Computed values

Calculations on an interstitial lithium atom at a (0001) single Shockley fault (1SSF) with (3,1) stacking in SiC in P6_3mc, no. 186 (4H polytype, Zhdanov symbol read towards the Si-terminated face, charge state q = +1) with r²SCAN (VASP) (remark: not checked against measurements; uncertain by about 0.005 eV from the potential step across the fault) yield an energy of segregation from the guest's lower-energy side of the polar fault to its preferred site within or next to the fault (negative when bound) of 0.015 eV.